With GGA-PBEsol, we obtain for VCu7 (Fm-3m) an enthalpy of formation of 0.15 eV atom⁻¹.